Simulation summary

Within DFT-PBEsol, hexagonal Ti₆BSb₂ [P6̄2m, #189] is found to have a volume of 16.2 Å³/atom.
Within MACE-MPA-0 (machine-learned potential), Pb2CdSnTe4 [R3m] is found to have a volume of 33.0 Å³/atom.
orthorhombic Ga₂BAs₂Sb [Imm2, #44] was studied in DFT (r2SCAN), where its volume equals 21.1 Å³/atom.
Ba3La3As2PSe3 [Cm] was studied in MACE-MPA-0 (machine-learned potential), where its volume equals 33.0 Å³/atom.
triclinic Ba₂IrBiO₆ [P1̄, #2] was studied in HSEsol (remark: doubtful), where its volume equals 14.8 Å³/atom.
triclinic Ga₆As₄PSb [P1, #1] was studied in GFN1-xTB (tight binding), where its volume equals 25.8 Å³/atom.
Within DFT (r2SCAN), tetragonal BaCuAs [I4₁md, #109] is found to have a volume of 24.9 Å³/atom.
Within DFT-PBEsol, monoclinic MnPtTe₄ [P2/m, #10] is found to have a volume of 24.0 Å³/atom.